First-principles data

## B-transfer step from adsorbed BN(CH₃)₂ to the W(110) surface, BN(CH₃)₂* → N(CH₃)₂* + B*
harmonic transition-state theory on r2SCAN+rVV10//rev-vdW-DF2 results
remark: the same calculation in rev-vdW-DF2 missed its lab check on barriers
log10 of the rate constant of the forward reaction in s⁻¹ at 200 °C: -1.1
log10 of the rate constant of the forward reaction in s⁻¹ at 300 °C: 1.3
log10 of the rate constant of the forward reaction in s⁻¹ at 400 °C: 3.1
log10 of the reverse rate constant in s⁻¹ at 300 °C, per site at unit coverages: 4.1